Calculated properties

Crystal; System; Theory; Remark; Result
an adlayer of OH on Rh(211); 1.07 nm² cell; rev-vdW-DF2; -; "mean formation energy per adsorbate (0.9 per nm², against H2O(g) and H2(g)) -0.58 eV; mean formation energy per adsorbate (3.7 per nm², against H2O(g) and H2(g)) -0.45 eV; mean formation energy per adsorbate (5.6 per nm², against H2O(g) and H2(g)) -0.33 eV; mean formation energy per adsorbate (7.5 per nm², against H2O(g) and H2(g)) -0.27 eV; mean formation energy per adsorbate (11.2 per nm², against H2O(g) and H2(g)) -0.20 eV; mean formation energy per adsorbate (15.0 per nm², against H2O(g) and H2(g)) -0.05 eV"
gas-phase dissociative electron attachment e⁻ + BCl3(thf) → BCl2(thf)⁻ (rearranged) + Cl; thf: tetrahydrofuran; ωB97M-V//ωB97X-D3(BJ); not checked against measurements; thermochemical threshold energy at 0 K 3.78 eV
monoclinic Ga2O3; Hg(Ga), Ga site with O coordination number 6 and average bond distance 2.00 Å, supercell moment 1 μB for charge 0, 0 μB for charge -1; HISS + one-dimensional multiphonon theory with HSE06 coupling; "the host also self-traps holes; from an extrapolated curve; other routes probably dominate; near or past the s-wave limit, so it only shows fast capture; such values missed their lab check badly, and real capture can be far faster"; direct multiphonon capture cross-section at 300 K (hole capture at charge -1) 9.1e-17 cm²
a-InGaZnO (In:Ga:Zn = 2:1:1); "O atom (of a hydroxyl; neighbours Ga at 1.92 Å (which has 5 O), Zn at 2.03 Å (5 O), In at 2.35 Å (4 O); H at 0.975 Å; 0.98 Å from the defect) at interstitial H (charge -1; as a hydroxyl; nearest metals Ga at 2.4 Å, Zn at 2.6 Å, Ga at 2.6 Å, Ga at 2.6 Å and In at 2.9 Å)"; LAK ΔSCF on r2SCAN geometries; "a learned potential made the glass; the structure isn't a minimum in HSE06; metals trap two of the electrons, and in HSE06 such forms are almost never as stable as charge +1; includes a lasting rearrangement of the glass; without the cell's charged background, about 0.2 eV higher per unit of positive charge"; core-level O 1s binding-energy shift (relative to its element's mean in the defect-free film) 2.59 eV